{"compound": "Zr5Cu2Al", "space_group": "I4/mmm", "system": "(100) surface, 6.4 Å film", "method": "r2SCAN", "density of states within about 0.2 eV of the Fermi level [states/eV per atom]": 1.035}
{"compound": "Ir8Cu", "space_group": "I4/mmm", "method": "r2SCAN", "density of states within about 0.2 eV of the Fermi level [states/eV per atom]": 1.067}